First-principles data

At the HSE06 hybrid DFT level, Li substituting for Zn next to Si substituting for Ga in InGaZnO4 (space group No. 10) (no cation disorder, net spin moment per supercell 1 μB in charge state +1 and 0 μB in charge state 0) shows a trap level Et − Ev (0/+1) of 0.42 eV and a trap depth Ec − Et (0/+1) of 2.60 eV. According to r2SCAN with HSE06 band edges, the Au interstitial in Al7BN8 (space group No. 8) (ordered phase of the alloy) (remark: a lower state may be missing; spin-orbit coupling matters here, and is left out; less sure for a partly filled d or f shell; a charge may not be stable; the host's gap may be too narrow) has a trap level Et − Ev (+1/+2) of 0.24 eV, a trap depth Ec − Et (+1/+2) of 4.84 eV, a trap level Et − Ev (-2/-1) of 4.59 eV and a trap depth Ec − Et (-2/-1) of 0.50 eV. According to r2SCAN with HSE06 band edges, Fe on Zr's site in ZrO2 (space group P42/nmc) (remark: less sure for a partly filled d or f shell; the host's gap may be too narrow; this method missed its lab check) has a trap level Et − Ev (-2/-1) of 3.83 eV and a trap depth Ec − Et (-2/-1) of 1.88 eV. At the HISS level, Ti substituting for La in A-type La2O3 (net magnetization 1 μB (q = 0), 0 μB (q = -1), metastable geometry for q = 0) (remark: the spin is unsure; a lower electronic state was found; this method missed its lab check) shows a trap level Et − Ev (-1/0) of 5.30 eV and a trap depth Ec − Et (-1/0) of 0.59 eV. At the HSE06 hybrid DFT level, F substituting for O next to F substituting for O in sinoite (Si2N2O) (most favourable atomic arrangement for each defect charge) (remark: the pair may not be bound; its two charges lie on unlike sites or axes; not checked against measurements) shows a trap level Et − Ev (-2/0) of 4.47 eV, a shift per unit pressure of the (0/-2) defect level measured from the valence band edge, ET − EV of -12 meV/GPa and a d[EC − ε(0/-2)]/dP of 69 meV/GPa. According to HISS, Sn substituting for Zn in sphalerite ZnTe (N↑ − N↓ equivalent to 1 μB at q = +1 and 0 μB at q = 0) (remark: this method missed its lab check) has a trap level Et − Ev (0/+1) of 1.23 eV and a trap depth Ec − Et (0/+1) of 1.40 eV. According to HISS, B on C's site next to Mg on Si's site in 4H-SiC (space group P63mc) (on the quasi-cubic site of C and the quasi-cubic site of Si, net spin 2 μB at charge +1 and 1 μB at charge 0, in a metastable form at charge 0) (remark: one charge is never the lowest (negative U); this method missed its lab check) has a trap level Et − Ev (0/+1) of 2.72 eV and a trap depth Ec − Et (0/+1) of 0.96 eV. According to r2SCAN+rVV10 with HSE06 band edges, Pb substituting for Ga in GaAlSb2 (space group No. 115) (ordered phase of the alloy) (remark: not converged with the cell's size; spin-orbit coupling matters here, and is left out; this method missed its lab check) has a trap level Et − Ev (0/+1) of 0.87 eV and a trap depth Ec − Et (0/+1) of 0.22 eV. At the HSE06 hybrid DFT level, Ir on Mo's site in 3R-MoS2 (space group R3m) (remark: spin-orbit coupling matters here, and is left out; less sure for a partly filled d or f shell; a charge may not be stable) shows a trap level Et − Ev (-2/-1) of 1.25 eV and a trap depth Ec − Et (-2/-1) of 0.04 eV. According to r2SCAN+rVV10 with HSE06 band edges, Au substituting for Al in zinc-blende AlSb (remark: spin-orbit coupling matters here, and is left out; less sure for a partly filled d or f shell) has a trap level Et − Ev (-1/0) of 0.60 eV, a trap depth Ec − Et (-1/0) of 1.16 eV, a trap level Et − Ev (-2/-1) of 1.00 eV and a trap depth Ec − Et (-2/-1) of 0.76 eV. At the HISS level, Hf substituting for Si next to the O interstitial in β-Si3N4 (net magnetization 1 μB (q = -1), 0 μB (q = -2), metastable geometry for q = -1) (remark: one charge is never the lowest (negative U); this method missed its lab check) shows a trap level Et − Ev (-2/-1) of 2.43 eV and a trap depth Ec − Et (-2/-1) of 4.19 eV. At the DD-r2SCAN level, Bi on Si's site next to interstitial Si in diamond cubic Si (space group Fd-3m) (net spin 0 μB at charge +1 and 1 μB at charge 0, in a metastable form at charge 0) shows a trap level Et − Ev (0/+1) of 0.90 eV and a trap depth Ec − Et (0/+1) of 0.24 eV. At the DD-RSH-CAM level, Pb substituting for Sb in stibnite (Sb2S3) (4c site, 6-fold coordinated by sulfur, average site–S distance 2.84 Å) (remark: spin-orbit coupling matters here, and is left out; this method missed its lab check) shows a trap level Et − Ev (-1/+1) of 0.44 eV and a trap depth Ec − Et (-1/+1) of 1.37 eV. At the G0W0@r2SCAN + r2SCAN relaxation energies level, Rh substituting for Y in rhombohedral YOF (space group No. 166) (remark: less sure for a partly filled d or f shell; the host's gap may be too narrow; not converged with the cell's size; not checked against measurements) shows a trap level Et − Ev (+1/+2) of 1.99 eV and a trap level Et − Ev (-2/-1) of 4.32 eV. According to HSE06 hybrid DFT, C substituting for Al next to an Al vacancy defect in corundum (Al2O3) (most favourable atomic arrangement for each defect charge) (remark: not checked against measurements) has a trap level Et − Ev (-2/-1) of 1.68 eV, a shift per unit pressure of the (-1/-2) defect level measured from the valence band edge, ET − EV of 4 meV/GPa and a d[EC − ε(-1/-2)]/dP of 47 meV/GPa. According to HSE06 hybrid DFT, Y substituting for Ca in fluorite CaF2 (net magnetization 1 μB (q = 0), 0 μB (q = -1), metastable geometry for q = 0) (remark: one charge is never the lowest (negative U)) has a trap level Et − Ev (-1/0) of 8.42 eV and a trap depth Ec − Et (-1/0) of 1.03 eV. At the DD-r2SCAN level, Sn substituting for Hf next to the H interstitial in baddeleyite-type HfO2 (net magnetization 0 μB (q = -1), 1 μB (q = -2), metastable geometry for q = -2) (remark: one charge is never the lowest (negative U); the pair isn't bound at some charges) shows a trap level Et − Ev (-2/-1) of 5.78 eV and a trap depth Ec − Et (-2/-1) of 0.80 eV. According to r2SCAN+rVV10 with HSE06 band edges, the Fe interstitial in gamma-InSe (remark: a lower state may be missing; less sure for a partly filled d or f shell) has a trap level Et − Ev (+1/+2) of 0.40 eV, a trap depth Ec − Et (+1/+2) of 0.76 eV, a trap level Et − Ev (0/+1) of 0.96 eV and a trap depth Ec − Et (0/+1) of 0.19 eV. According to HSE06 hybrid DFT, Ta substituting for Ge in rutile GeO2 (space group No. 136) (most favourable atomic arrangement for each defect charge) (remark: not checked against measurements) has a trap level Et − Ev (0/+1) of 3.66 eV, a shift per unit pressure of the (+1/0) defect level measured from the valence band edge, ET − EV of 4 meV/GPa and a d[EC − ε(+1/0)]/dP of 48 meV/GPa. According to DD-RSH-CAM, interstitial Mg in Al8SbAs7 (space group F-43m) (an ordered alloy) (remark: a lower state may be missing; the guest may have taken a host atom's site; this method missed its lab check) has a trap level Et − Ev (0/+2) of 1.40 eV and a trap depth Ec − Et (0/+2) of 0.38 eV. According to DD-r2SCAN, B substituting for Ga next to Fe substituting for Ga in wurtzite GaN (space group No. 186) (N↑ − N↓ equivalent to 4 μB at q = +1 and 5 μB at q = 0) (remark: may be a broken-symmetry spin state) has a trap level Et − Ev (0/+1) of 0.57 eV and a trap depth Ec − Et (0/+1) of 3.12 eV. According to HSE06 hybrid DFT, Re substituting for Hf in HfZrO4 (space group No. 4) (ordered phase of the alloy) (remark: spin-orbit coupling matters here, and is left out; less sure for a partly filled d or f shell; the host's gap may be too narrow) has a trap level Et − Ev (+2/+3) of 1.61 eV, a trap depth Ec − Et (+2/+3) of 4.13 eV, a trap level Et − Ev (+1/+2) of 1.92 eV, a trap depth Ec − Et (+1/+2) of 3.82 eV, a trap level Et − Ev (0/+1) of 3.00 eV and a trap depth Ec − Et (0/+1) of 2.74 eV. At the HSE06 hybrid DFT level, Sn substituting for Mg in Mg3CdTe4 (space group No. 215) (ordered phase of the alloy) (remark: spin-orbit coupling matters here, and is left out; the host's gap may be too narrow) shows a trap level Et − Ev (+1/+2) of 0.92 eV, a trap depth Ec − Et (+1/+2) of 1.83 eV, a trap level Et − Ev (0/+1) of 1.28 eV and a trap depth Ec − Et (0/+1) of 1.47 eV. According to dielectric-dependent range-separated hybrid r2SCAN, P on Se's site beside P on Se's site in the same plane in free-standing monolayer 2H-WSe2 (remark: such values missed their lab check) has a trap level Et − Ev (-1/0) of 0.87 eV, a trap depth Ec − Et (-1/0) of 1.71 eV, a defect level ε(0/-1) with respect to the vacuum level of -4.90 eV, a trap level Et − Ev (-2/-1) of 1.82 eV, a trap depth Ec − Et (-2/-1) of 0.76 eV and a defect level ε(-1/-2) with respect to the vacuum level of -3.95 eV. At the HSE06 on r2SCAN geometries level, an Ni atom dissolved interstitially in amorphous TiSi2O6 (lowest-energy site per supercell, averaged over supercells) (remark: not checked against measurements; a learned potential made the glass; an electronic state is unsure) shows a trap level Et − Ev (0/+1) of 4.35 eV. At the HSE06 hybrid DFT level, Li on Ga's site next to Sn on Ga's site in β-Ga2O3 (space group C2/m) (in its lowest form at each charge) (remark: not checked against measurements) shows a trap level Et − Ev (-1/0) of 1.18 eV, a shift per unit pressure of the (0/-1) defect level measured from the valence band edge, ET − EV of -1 meV/GPa and a d[EC − ε(0/-1)]/dP of 47 meV/GPa. According to r2SCAN meta-GGA, interstitial O in amorphous In2O3 (at a site where it rests at charge 0 as a peroxide ion, with O bonded to In at 2.21 Å, In at 2.42 Å, and O bonded to In at 2.25 Å, In at 2.32 Å, In at 2.56 Å) (remark: a learned potential made the glass; not checked against measurements, and a related check on crystals missed; one site in one model) has a trap level Et − Ev (-2/0) of 0.19 eV. At the HSE06 hybrid DFT level, Ti substituting for Al in InAl3P4 (space group No. 215) (ordered phase of the alloy) (remark: less sure for a partly filled d or f shell; the host's gap may be too narrow; this method missed its lab check) shows a trap level Et − Ev (0/+1) of 0.80 eV, a trap depth Ec − Et (0/+1) of 1.60 eV, a trap level Et − Ev (-1/0) of 1.99 eV and a trap depth Ec − Et (-1/0) of 0.42 eV. At the r2SCAN meta-GGA level, As on a lattice site next to C on a lattice site in Ge-I (N↑ − N↓ equivalent to 0 μB at q = +1 and 1 μB at q = 0) (remark: the pair isn't bound at some charges; this method missed its lab check) shows a trap level Et − Ev (0/+1) of 0.14 eV and a trap depth Ec − Et (0/+1) of 0.31 eV. At the r2SCAN with HSE06 band edges level, Au substituting for In in InAl3As4 (space group No. 215) (ordered phase of the alloy) (remark: spin-orbit coupling matters here, and is left out; less sure for a partly filled d or f shell; a lower state may be missing) shows a trap level Et − Ev (0/+1) of 0.37 eV, a trap depth Ec − Et (0/+1) of 1.78 eV, a trap level Et − Ev (-1/0) of 0.71 eV and a trap depth Ec − Et (-1/0) of 1.44 eV. At the G0W0@r2SCAN + r2SCAN relaxation energies level, Bi on Al's site in α-AlF3 (space group R-3c) (remark: spin-orbit coupling matters here, and is left out; an unsure finite-size correction; a charge may not be stable; the host's gap may be too narrow; not converged with the cell's size; not checked against measurements) shows a trap level Et − Ev (-2/-1) of 11.23 eV. According to r2SCAN+rVV10 with HSE06 band edges, Ag substituting for In in InSb-I (remark: an unsure finite-size correction; spin-orbit coupling matters here, and is left out; less sure for a partly filled d or f shell; a charge may not be stable; this method missed its lab check) has a trap level Et − Ev (-2/-1) of 0.30 eV and a trap depth Ec − Et (-2/-1) of 0.06 eV. In the lab, InSb (F-43m) shows a defect level above the valence band of 0.022 eV (for Ag, double acceptor, shallower level) and a defect level above the valence band of 50 meV (for Ag, acceptor, second level (doubly ionized)).